First-principles data

formula & system & method & remark & change in ionisation energy from the bare film (from the bulk band edge, mean of both faces) [eV] \\
\hline
free-standing (011) slab of polar orthorhombic (Pca21) ZrO₂ with 8 cation layers & c as polar axis, peroxo groups on both surfaces from 3 additional O per 38 Å² on each & r²SCAN+rVV10 & not checked against measurements; the bare film is only metastable & 2.08 \\